Simulation summary

We ran binary-encounter-Bethe (BEB) theory on Hartree-Fock orbitals with an ωB97M-V threshold on gaseous F2 (name: fluorine) (remark: not checked against measurements) and found that its total electron-impact ionization cross section at 500 eV is 1.58 Å² and its total electron-impact ionization cross section at 1000 eV is 1.02 Å².